Simulation summary

DFT (r2SCAN) run on CrZn3Zr4 (P4/mmm) finished: shear modulus = 47.8 GPa, Young's modulus E = 125 GPa, Poisson coefficient = 0.31, density = 6.94 g/cc, B = 107 GPa, A^U = 1.2